Computed values

ωB97X-D3(BJ) run on gas-phase H2O activation by CoCl2 through oxidative addition to yield CoH(OH)Cl2 (remark: a species has a lower, rearranged form) finished: Hirshfeld atomic charge q(Co) in the product = 0.33 e